At the r2SCAN+rVV10 level, a surface N atom (bonded to Al, and to Ta of the adsorbate; accepting 2 H bonds from N; level with the adsorbate-free surface's top heavy atom) beside the adsorbed product of the step N-H* + N-Ta(NH2)4* → (N)2Ta(NH2)3* + NH3 (earlier: TaCl5 binds at N-H and loses Cl as HCl, then NH3 replaces the grafted group's Cl with NH2, releasing HCl (four times)) on (NH2 + H)/AlN(10-10) (one Al-NH2 bond per top Al, one N-H bond per top N) (surface coverage 1.08 nm⁻²) (remark: one NH2 had gained or lost an atom beforehand, which the equation doesn't show; the product may have lower forms) shows a N–Al bond length of 1.81 Å, a nitrogen–tantalum bond distance to the adsorbate of 1.80 Å and a length of the shortest hydrogen bond accepted from N (H to acceptor) of 2.24 Å. According to r2SCAN+rVV10, (Al, Cl)-codoped ZrO2 in the antipolar Pbca structure (3.12% cation and 1.56% anion substitution, respectively) (stress-free, Zr31AlO63Cl SQS supercell, one configuration) has an Al effective coordination number of 4.2, a mean bond length of aluminum atoms of 1.855 Å, a Zr effective coordination number of 6.7, a mean bond length of zirconium atoms of 2.149 Å, an O effective coordination number of 3.4 and a mean bond length of oxygen atoms of 2.135 Å. According to PBE0-D3(BJ)/SMD//B3LYP-D4 with no outer waters, the aqueous conversion of [TaO(C6H8N3O2)(OH)2] (distorted octahedral, singlet, ligand bound by 1 amine N, 1 carboxyl O and 1 ring N, protonated at ring N) to [TaO(C6H8N3O2)(OH)2(H2O)] (octahedral, singlet, ligand bound by 1 amine N and 1 carboxyl O, protonated at ring N) (balanced by liquid water; ligand, in any protonation state: L-histidinate) (remark: not checked against measurements) has a ΔG° at 25 °C of 17.5 kJ/mol. According to binary-encounter-Bethe (BEB) theory on Hartree-Fock orbitals with an ωB97M-V threshold, gaseous TeCl(NHMe) (name: chloro(methylamido)tellurium) (remark: this method missed its lab check) has a maximum total electron-impact ionization cross section of 13.0 Å².